Computed values

[DFT (r2SCAN)] strontium pyrotantalate (P21/c): ΔE_f = -3.33 eV atom⁻¹
[r2SCAN+U+rVV10] Fe2Cr3O12 (R-3): ΔE_f = -1.59 eV atom⁻¹